DFT results

Q: What does PBEsol on rescaled r²SCAN geometries give for brittle cleavage parallel to the (111) crystallographic plane of HfC (hafnium monocarbide) [Fm3̄m] (separated into stepped faces in a 6.56 Å by 6.56 Å, 60° simulation cell) (remark: not checked against measurements; may be of another magnetic state; may depend on the slab's thickness)?
A: The work of cleavage into two relaxed surfaces with the energetically most favourable structure found at the r2SCAN level is 6.75 J/m².

Task: estimate the HSE06 on r²SCAN geometries result for brittle cleavage parallel to the (101) crystallographic plane of Ga₂O₃ (gallia) [C2/m] (β-Ga₂O₃-type cell with a longest and b shortest, β = 104°, split along a corrugated surface, sides interdigitated by 1.27 Å and both ending in gallium atoms) (remark: not checked against measurements; may depend on the slab's thickness; the clean faces are a reconstruction, which may need heat to form).
Answer: relaxed cleavage energy (sum over both faces, 1×1 cell) 2.75 J/m²